Calculated properties

| formula | case | method | remark | carbon-13 contact hyperfine coupling [MHz] | ¹³C anisotropic hyperfine parameter b (A∥ = a + 2b) [MHz] | net unpaired spin inside the atomic Voronoi polyhedron [electrons] | l = 0 projected spin population in the atom's PAW sphere [electrons] |
|---|---|---|---|---|---|---|---|
| 3C-silicon carbide | point defect F_C, 3C polytype, charge +2, spin 1/2, about C3v symmetry, nucleus: C with 4 Si at 1.88 to 1.89 Å, 6.56 Å from the atom with the most spin, mean of 3 alike | HSE06 | probably depends on the cell's size | 10.3 | 0.03 | 0.002 | 0.001 |